Calculated properties

With PET-MAD-S 1.6 (machine-learned potential), we obtain for Al3W2 (No. 83) a volume per atom of 15.1 Å3/atom.

Calculations on HgGaAlTe2SSe (P1) with DFT (r2SCAN) yield a formation enthalpy of -0.59 eV atom⁻¹.